According to HSE12s, Sr<sub>2</sub>AuSb (Fm-3m) has a theoretical widest gap in the density of states around E<sub>F</sub> of 0.695 eV and a theoretical E<sub>LUMO</sub> − E<sub>HOMO</sub> of 0.695 eV.